Computed values

TiWNi2Si4 (P2/m), at 8 GPa | PBE | N(E) within ~0.2 eV of EF 0.461 states/eV per atom
Ca2LaCP (P4mm, No. 99), under biaxial strain of -1.5% in the (001) plane | PBEsol | N(E) within ~0.2 eV of EF 0.089 states/eV per atom | strain energy per atom 2.900 meV/atom | half-trace of the in-plane stress tensor (compression negative) -1.234 GPa